N2SeS2O2 (C2/c) (external pressure of 0.5 GPa) was studied in rVV10 (remark: without LO-TO splitting), where its highest zone-center phonon frequency equals 1119 cm⁻¹. Within DFT (r2SCAN), RbInSbH (P3m1) (remark: without LO-TO splitting) is found to have a highest zone-center phonon frequency of 1421 cm⁻¹. rocksalt ZrN (under biaxial strain of -2.4% in the (111) plane, other dimensions fixed) was studied in MACE-MPA-0 (machine-learned potential) (remark: without LO-TO splitting), where its highest zone-center phonon frequency equals 463 cm⁻¹. Within DFT (PBEsol), K2Li2SeTe (P4mm) (-1.2% uniaxial strain along [110]) (remark: without LO-TO splitting) is found to have a highest zone-center phonon frequency of 354 cm⁻¹. CaZnAl (C2/m) was studied in PET-MAD-S 1.6 (machine-learned potential) (remark: without LO-TO splitting), where its highest zone-center phonon frequency equals 288 cm⁻¹. Within DFT (PBEsol), ZrNbAl6 (Cmmm) (remark: without LO-TO splitting) is found to have a highest zone-center phonon frequency of 369 cm⁻¹. delta-AuSn (P63/mmc) was studied in hybrid DFT (HSE06) (remark: without LO-TO splitting), where its highest zone-center phonon frequency equals 158 cm⁻¹. LaMnFeSi2 (I-4m2) was studied in DFT (PBEsol) (remark: without LO-TO splitting), where its highest zone-center phonon frequency equals 405 cm⁻¹.